Simulation summary

The (100) surface plane of PtTe₅ in P2/m (15.3 Å slab) was studied in SevenNet-l3i5 (machine-learned potential), where its surface formation energy equals 0.08 J/m^2.

Within EAM (force field), the (110) surface plane of Mg₂AuAg in Fm3̄m (4.6 Å slab) is found to have a surface formation energy of 0.51 J/m^2.

Within DFT-PBEsol, the (100) surface plane of Rb₄OBr₂ in I4/mmm (5.4 Å slab) is found to have a surface formation energy of 0.13 J/m^2.

Within DFT (r2SCAN), the (100) surface plane of K₂PdS₂ in Pbam (13.6 Å slab) is found to have a surface formation energy of 0.58 J/m^2.

Within DFT (r2SCAN), the (112̄0) surface plane of Ta₃NbC₂N₂ in P6̄m2 (4.5 Å slab) is found to have a surface formation energy of 3.04 J/m^2.

Within hybrid DFT (HSE06), the (110) surface plane of Co₄Pt₅Zn in P4/mmm (3.8 Å slab) (remark: doubtful: it includes the strain energy of another functional's geometry) is found to have a surface formation energy of 1.89 J/m^2.

The (100) surface plane of ordered AlP₀.₄Sb₀.₆ in Imm2 (4.2 Å slab) was studied in r2SCAN+SOC (remark: doubtful: it includes the strain energy of another functional's geometry), where its surface formation energy equals 0.58 J/m^2.

Within optPBE-vdW, the (100) surface plane of Hf₂B₃ in Cmcm (6.9 Å slab) (remark: doubtful: it includes the strain energy of another functional's geometry) is found to have a surface formation energy of 3.50 J/m^2.

Within hybrid DFT (HSE06), the (010) surface of Sc7Rh2Se2 in Imm2 (21.0 Å film) (remark: doubtful: it includes the strain energy of another functional's geometry) is found to have a surface formation energy of 1.83 J/m^2.

Within DFT (r2SCAN), the (010) surface plane of BaV₂O₆ in P2₁/c (10.6 Å slab) is found to have a surface formation energy of 0.63 J/m^2.

Within rev-vdW-DF2, the (100) surface plane of NbPtPd₄ in Cmmm (3.9 Å slab) (remark: doubtful: it includes the strain energy of another functional's geometry) is found to have a surface formation energy of 2.13 J/m^2.

Within DFT (LDA), the (110) surface plane of Ti₂ZnAl in P4/mmm (3.9 Å slab) (remark: doubtful: it includes the strain energy of another functional's geometry) is found to have a surface formation energy of 2.14 J/m^2.

Within PET-OMat-S (machine-learned potential), the (101) surface plane of RhNi₄ in I4/m (9.0 Å slab) is found to have a surface formation energy of 2.35 J/m^2.

The (100) surface plane of Cs₂TcBr₄I₂ in I4/mmm (11.7 Å slab) was studied in rev-vdW-DF2 (remark: doubtful: it includes the strain energy of another functional's geometry), where its surface formation energy equals 0.21 J/m^2.

The (112̄0) surface plane of KScSeTe in R3m (8.2 Å slab) was studied in hybrid DFT (HSE06), where its surface formation energy equals 0.40 J/m^2.

Within DFT-PBEsol, the (110) surface of MgHfNiZn in F-43m (11.1 Å film) is found to have a surface formation energy of 1.66 J/m^2.